Task: estimate the r2SCAN+U result for tetragonal K₂CoF₅ (potassium cobalt fluoride) in P4/mmm, tetragonal.
Answer: maximum local magnetic moment 3.11 μB, saturation magnetisation μ_0M_s 0.00 T and E(lowest non-FM order) − E(FM) -70 meV per magnetic atom

Q: What does DFT (r2SCAN) give for hexagonal LaPt₃Ga₂ intermetallic in P6/mmm, hexagonal?
A: The density is 13.06 g/cm^3, the formation energy ΔEcp relative to the most competing phases is -9 meV atom⁻¹, the cohesive energy is 5.45 eV/atom and the D(EF) is 0.31 per eV per atom.

Q: What does hybrid DFT (HSE06) give for tetragonal Li₂BeP₄O₁₂ in I-4, tetragonal?
A: The average volume per atom is 11.7 A^3/atom.

Task: estimate the r2SCAN+U+rVV10 result for FeRuCl6 in P312.
Answer: density 3.39 g/cm^3 and formation energy ΔEcp relative to the most competing phases 2 meV atom⁻¹

Q: What does DFT (r2SCAN) give for PdV4S8 in I-4m2?
A: The average volume per atom is 17.7 A^3/atom.

Task: estimate the HSEsol result for Cs2NaSbBr6 in Fm-3m.
Answer: calculated lowest direct bandgap 3.35 eV, density 4.14 g/cm^3 and formation energy ΔEcp relative to the most competing phases 17 meV atom⁻¹

Q: What does r2SCAN+D4 give for SbBr2F in Cm?
A: The average volume per atom is 29.3 A^3/atom.

Q: What does r2SCAN+U, with Eu²⁺ and U = 5 eV give for orthorhombic europium dihydride in Pnma, orthorhombic?
A: The lowest empty 4f level in r2SCAN+U is 11.2 eV and the energy position of the topmost occupied 4f state from r²SCAN+U is 1.0 eV.

Q: What does hybrid DFT (HSE06) give for orthorhombic Tl₃TaO₄ (thallium tantalum oxide) in Imm2, orthorhombic?
A: The E_form is -1.63 eV/atom.

Q: What does DFT (r2SCAN) give for cubic manganese monophosphide in P2₁3, cubic (spin-paired calculation)?
A: The calculated lowest direct bandgap is 0.71 eV.

Q: What does DFT (r2SCAN) give for tetragonal copper manganite in P4₁22, tetragonal?
A: The net magnetization is 0.14 μ_B/atom.

Q: What does r2SCAN+rVV10 give for monoclinic LiFeP₂S₆ in C2, monoclinic?
A: The bulk elastic modulus is 29 GPa.

Q: What does DFT (r2SCAN) give for Ta3W6As in P4/nmm?
A: The net magnetization is 0.00 μ_B/atom.

Task: estimate the r2SCAN+rVV10 result for trigonal Y₃Th₂P₄ (yttrium thorium phosphide) in P-3m1, trigonal.
Answer: density 6.33 g/cm^3, cohesive energy 6.01 eV/atom and D(EF) 0.296 per eV per atom

Q: What does DFT (PBE) give for quadruple perovskite CaCu₃Mn₄O₁₂?
A: The maximum local magnetic moment is 2.26 μB, the saturation magnetisation μ_0M_s is 0.55 T and the E(lowest non-FM order) − E(FM) is 23 meV per magnetic atom.

Task: estimate the DFT (r2SCAN) result for scheelite-type lithium ytterbium tetrafluoride.
Answer: density 6.12 g/cm^3, formation energy ΔEcp relative to the most competing phases -34 meV atom⁻¹ and cohesive energy 5.02 eV/atom
Measurements on it find a density of 6.09 g/cm³ (single crystal).

Task: estimate the DFT (r2SCAN) result for hexagonal SrPtP (strontium platinum phosphide) in P6₃/mmc, hexagonal.
Answer: average volume per atom 22.0 A^3/atom

Q: What does r2SCAN+U give for Ni2Mn3O8 in P4332 (remark: the magnetic order is undecided)?
A: The net magnetization is 0.69 μ_B/atom.

Q: What does DFT (PBE) give for cubic TmPt₂Al intermetallic in Fm-3m, cubic?
A: The density is 13.73 g/cm^3 and the D(EF) is 0.45 per eV per atom.

Task: estimate the DFT (r2SCAN) result for tetragonal KMgAlF₆ (potassium magnesium aluminum fluoride) in P4mm, tetragonal.
Answer: average volume per atom 13.1 A^3/atom

Q: What does DFT (r2SCAN) give for Gd4Rh7Pb6 in Im-3m?
A: The maximum local magnetic moment is 7.08 μB, the saturation magnetisation μ_0M_s is 0.95 T, the magnitude of the spin polarization at the Fermi level is 20 % and the E(lowest non-FM order) − E(FM) is 1 meV per magnetic atom.

Task: estimate the r2SCAN+U result for orthorhombic Sr₂FeAlO₅ (strontium iron aluminum oxide) in Ima2, orthorhombic.
Answer: maximum local magnetic moment 3.70 μB, saturation magnetisation μ_0M_s 0.00 T and E(lowest non-FM order) − E(FM) -140.2 meV per magnetic atom

Q: What does DFT (r2SCAN) give for cubic Mn₃CoGe (manganese cobalt germanide) in P2₁3, cubic?
A: The maximum local magnetic moment is 3.63 μB, the saturation magnetisation μ_0M_s is 0.00 T, the magnitude of the spin polarization at the Fermi level is 0.0 % and the E(lowest non-FM order) − E(FM) is -6 meV per magnetic atom.

Q: What does DFT (r2SCAN) give for tetragonal Hf₃GeO₈ in I-42m, tetragonal?
A: The net magnetization is 0.00 μ_B/atom.